According to r2SCAN meta-GGA, an O atom (bonded to 2 In and 2 Zn; 3.40 Å from the defect) at interstitial H (charge -1; as H on metal; nearest metals In at 1.8 Å, In at 2.0 Å, In at 2.8 Å, In at 3.0 Å and In at 3.4 Å) in amorphous In-Ga-Zn oxide (In:Ga:Zn = 3:1:2) (remark: such values missed their lab check; a learned potential made the glass; usually not the lowest form at this charge; includes a lasting rearrangement of the glass) has a quadrupole coupling C_Q of ¹⁷O of 2.89 MHz and a field-gradient asymmetry η of 0.79.

According to RPBE//r²SCAN+rVV10, the etch reaction LaF3(s) + NH3(g) → LaF3(NH3)(g) of LaF$_{3}$(s) (space group P-3c1) (remark: only r2SCAN+rVV10 has a lab check's verdict) has an overall reaction energy per atom removed of 1.65 eV.

At the r2SCAN meta-GGA level, an H atom (neighbours In at 1.87 Å (which has 4 O), In at 2.02 Å (6 O), In at 2.16 Å (5 O); nearest O at 2.28 and 2.29 Å) at interstitial H (charge -1; as H on metal; nearest metals In at 1.9 Å, In at 2.0 Å, In at 2.2 Å, In at 3.2 Å and Zn at 3.3 Å) in amorphous In-Zn oxide (In:Zn = 5:1) (remark: such values missed their lab check, which had only other elements; a learned potential made the glass; usually not the lowest form at this charge) shows a quadrupole coupling C_Q of ²H of 0.047 MHz and a field-gradient asymmetry η of 0.75.

At the r2SCAN meta-GGA level, zinc substituting for germanium (ZnGe) in zincblende Ge$_{0.5}$Si$_{0.5}$ shows a distance from the Zn atom to its nearest neighbour, Si (charge -1) of 2.31 Å and a displacement of the Zn atom from the lattice site (charge -1) of 0.01 Å.

According to r²SCAN+rVV10 with PBEsol's Born charges and ε∞, perovskite CaZrO3 ((001) film at -2% biaxial strain, space group P21/m, pseudocubic axes a ≤ b, single domain at 0 K and fixed strain) (remark: not checked against measurements) has a permittivity between fields of ±1 MV/cm (normal to the film) of 35.2, a polarization induced by 1 MV/cm (normal to the film) of 3.03 μC/cm² and an energy density stored at 1 MV/cm (normal to the film) of 1.50 J/cm³.

At the r²SCAN-D4//PBE0-D3(BJ) level, gaseous RuI2 (remark: spin-orbit coupling is treated only roughly) shows an energy of the broken-symmetry triplet relative to the quintet of 65.9 kJ/mol.

At the DFT (PBEsol) level, a lone platinum adatom on Pt(100) (remark: the same calculation in r2SCAN+rVV10 missed its lab check on metal adatoms) shows an adsorption energy from the free atom (negative if bound) of -5.949 eV.

According to HSE06 hybrid DFT, an O vacancy near the interface of SiO2 on Si0.5Ge0.5(001) strained to Si (2.7 Å into the amorphous SiO2 from interface 1, at a site bonded to 2 Si) (remark: one site in one model) has a net spin moment (charge state 0) of 0.00 μB and a shortest distance across the vacancy, Si-Si (charge state 0) of 2.41 Å.

At the HSE06 on r²SCAN+rVV10 geometries level, nonpolar layered hexagonal Al$_{0.75}$Sc$_{0.25}$N in which the layers are held flat, magnesium substitutes for 6.25% of the cations and 2.08% of the nitrogen sites are left empty to compensate (fully relaxed, single Al$_{33}$Sc$_{12}$Mg$_{3}$N$_{47}$ SQS) (remark: not checked against measurements) shows a highest filled level relative to the wurtzite phase's (aligned at the anions) of 0.99 eV and a lowest empty level relative to the wurtzite phase's (aligned at the anions) of 0.10 eV.

At the transition-state theory with Eckart tunneling on ωB97M-V//ωB97X-D3(BJ) level, the gas-phase reaction WF6 + cyclo[NHSiH2NHSiH2] → W(NHSiH2NHSiH2F)F5 (second reactant: a molecular model of a silazane ring of two Si; surface modeled: silicon nitride) (remark: not checked against measurements; a structure keeps a stray imaginary mode; overstated, as the saddle lies below the reactants) shows a log10 of the rate constant in cm³ molecule⁻¹ s⁻¹ (100 °C, high-pressure limit) of -15.3, a log10 of the rate constant in cm³ molecule⁻¹ s⁻¹ (200 °C, high-pressure limit) of -15.3, a log10 of the rate constant in cm³ molecule⁻¹ s⁻¹ (300 °C, high-pressure limit) of -15.3 and a log10 of the rate constant in cm³ molecule⁻¹ s⁻¹ (400 °C, high-pressure limit) of -15.2.

According to r²SCAN-D4//ωB97X-D3(BJ), gaseous VOCl (name: chlorooxovanadium) (remark: the singlet is spin-contaminated, so the true gap is probably about twice this) has an electronic energy of the singlet relative to the triplet of 0.18 eV.

At the r²SCAN + T-matrix and Boltzmann transport level, Sb on Mg's site in MgO (space group Fm-3m) (charge +1, no free-carrier scattering, 1e20 defects/cm³) (remark: this method missed its lab check on dopants that give free carriers; the defect's scattering is probably a little low) shows a mean phonon-defect scattering rate (2 THz) of 1.9 ns⁻¹, a mean phonon-defect scattering rate (3 THz) of 20 ns⁻¹, a mean phonon-defect scattering rate (4 THz) of 310 ns⁻¹, a mean phonon-defect scattering rate (6 THz) of 150 ns⁻¹, a mean phonon-defect scattering rate (8 THz) of 140 ns⁻¹ and a mean phonon-defect scattering rate (12 THz) of 190 ns⁻¹.

According to r²SCAN+rVV10, the reaction In(CH3)3(g) + H* → In(CH3)2* + CH4(g) (exchange with a surface group; the molecule's C atom bonds to the surface group's H atom, and the rest of the molecule stays on the surface) at a surface N atom on H-terminated AlN(000-1) (0.75 ML H coverage, 1.00 nm² surface cell) has a Bader charge of the reacting N atom at the transition state of -2.31 e, a Bader charge of the reacting H atom at the transition state of 0.34 e, a Bader charge of the reacting In atom at the transition state of 1.36 e and a Bader charge of the reacting C atom at the transition state of -0.38 e.

At the scalar-relativistic r²SCAN level, a pair of neutral Be and Ga atoms in vacuum (lowest-lying state found, taken as positive with the positive pole at Ga) shows a dipole moment (0.35 Å apart) of -1.38 D, a dipole moment (0.4 Å apart) of -1.70 D, a dipole moment (0.45 Å apart) of -2.00 D, a dipole moment (0.5 Å apart) of -2.06 D, a dipole moment (0.6 Å apart) of -1.29 D and a dipole moment (0.7 Å apart) of 0.36 D.

At the r²SCAN ΔSCF on r²SCAN+rVV10 geometries level, a surface Al atom (bonded to 5 O, and to Cl of the adsorbate; 2.0 Å below the adsorbate-free surface's top heavy atom) beside intact adsorbed ZrCl4 on amorphous Al$_{2}$O$_{3}$ surface at a coverage of 7.2 OH per nm² (0.90 nm⁻² coverage) (remark: its lab check passed, but had no case like this; one small patch, and a learned potential made the glass; the surface is metastable, as it has a lower form; a bond of the surface opens) shows a core-level Al 2p3/2 binding-energy shift (relative to the substrate's own line) of 0.59 eV, an initial-state part of the Al 2p3/2 shift (relative to the substrate's own line) of 0.66 eV and a final-state (screening) part of the Al 2p3/2 shift (relative to the substrate's own line) of -0.07 eV.

At the DFT (PBEsol) level, wurtzite ZnO with Mg on 25% of the cation sites, with the dopants filling adjacent basal planes in turn (stress-free, Zn36Mg12O48 cell) (remark: not checked against measurements) shows a lattice constant a of 3.245 Å and a lattice constant c of 5.173 Å.

At the HISS level, a zinc interstitial ($\mathrm{Zn_{i}}$) in diamond cubic silicon (net spin moment: 0 μB for charge +2, 1 μB for charge +1) shows a mass-weighted displacement ΔQ between the charge states (+2/+1) of 0.28 amu^½ Å and a largest displacement of an atom between the charge states (+2/+1) of 0.01 Å.

At the r2SCAN meta-GGA level, a Ga atom (bonded to 4 O; 2.78 Å from the defect) at interstitial H (charge -1; as a hydroxyl; nearest metals Ga at 2.4 Å, Zn at 2.6 Å, In at 2.7 Å, Ga at 2.8 Å and In at 2.9 Å) in amorphous 3:2:1 indium-gallium-zinc oxide (remark: such values missed their lab check; a learned potential made the glass; it may ionize in a larger cell; metals trap two of the electrons, and in HSE06 such forms are almost never as stable as charge +1) shows a quadrupole coupling C_Q of ⁷¹Ga of -16.9 MHz and a field-gradient asymmetry η of 0.24.

According to rev-vdW-DF2, B_Si in TiSi(210) (Si/Ti-terminated, site depth 0.7 Å) (axes b < c < a) (remark: this method missed its lab check on pure metals) has a substitution energy (B taken from gaseous BH3 minus 3/2 H2, Si returned to solid Si) of -0.05 eV and a segregation energy (from the like site 5.0 Å deep, negative if this site is favored) of 0.53 eV.

According to detailed balance with unit sticking on optB88-vdW//rev-vdW-DF2, adsorbed CH$_{3}$I on Ru(0001) (remark: the same calculation in rev-vdW-DF2 missed its lab check on binding energies) has a log10 of the desorption rate constant in s⁻¹ (200 °C) of 2.4, a log10 of the desorption rate constant in s⁻¹ (300 °C) of 4.6 and a log10 of the desorption rate constant in s⁻¹ (400 °C) of 6.0.

At the HSE06 hybrid DFT level, a silicon vacancy (VSi) in beta-silicon nitride (space group P6$_{3}$/m, hexagonal) (charge -1, spin 1/2, about C1 symmetry, nucleus: N with 2 Si at 1.69 Å, with the most spin) shows a principal ¹⁴N hyperfine value (smallest in size) of -3.21 MHz, a principal ¹⁴N hyperfine value (middle in size) of -4.57 MHz, a principal ¹⁴N hyperfine value (largest in size) of 107 MHz and a core-polarization part of the isotropic ¹⁴N hyperfine coupling of -36.5 MHz.

At the PBEsol + non-self-consistent spin-orbit coupling on rescaled r²SCAN geometries level, a freestanding 1.07-nm-diameter nanowire oriented along the [0001] direction of tantalum nitride (space group P-6m2, hexagonal) (periodic Ta$_{12}$N$_{12}$ cell of 24 atoms, current parallel to the wire, at 300 K) (remark: not checked against measurements; functionals differ widely on its moments) shows a ballistic conductance (Fermi level shifted by -0.2 eV) of 6.83 G₀, a ballistic conductance (Fermi level shifted by -0.1 eV) of 9.75 G₀, a ballistic conductance (Fermi level shifted by +0.1 eV) of 7.46 G₀ and a ballistic conductance (Fermi level shifted by +0.2 eV) of 8.78 G₀.

At the rev-vdW-DF2 on r²SCAN+rVV10 geometries level, one triplet O2 molecule in hydrogenated amorphous silicon nitride (SiN:H) with 20% H (modelled as Si44N62H26) (at one cell's lowest site, centred 2.55 Å from the nearest atom of the undisturbed glass, closest contact O to H 2.61 Å) (remark: not checked against measurements; the glass is a bond-switching model; the search can miss sites where the gas takes an electron or reacts) shows a solution energy (from the free gas, negative if bound) of -0.32 eV.

According to CCSD(T)//ωB97X-D3(BJ), the gas-phase dissociative ionization e⁻ + NbMe4 → NbMe3 + CH3⁺ + 2 e⁻ (remark: not checked against measurements) has a thermochemical threshold energy at 0 K of 12.69 eV.